Si0.5Ge0.5(100), with OH on each dimer's Si and H on its Ge, on alternate sides of the row, etch step (*Ge)(*GeH)(*Si)Si(OH) + HF(g) + H2O(g) → (*GeH)(*Si)SiF(OH) + *GeH + H2O(g) (HF breaking the Si-Ge back bond, with H2O as the proton's relay), at the Si that starts bonded to O at 1.66, Si at 2.36, Ge at 2.39 and Ge at 2.47 Å, whose 2.39 Å bond breaks, 1.22 nm² cell by transition-state theory on HSE06-D3(BJ)//r²SCAN+rVV10 with a ωB97M-V cluster correction (remark: r2SCAN+rVV10 missed its lab check on barriers; one random arrangement of the alloy) -> common logarithm of the rate coefficient in s⁻¹ for crossing the barrier from the adsorbed state at 25 °C -22.1, common logarithm of the rate coefficient in s⁻¹ for crossing the barrier from the adsorbed state at 250 °C -7.2, common logarithm of the rate coefficient in s⁻¹ for crossing the barrier from the adsorbed state at 600 °C 0.7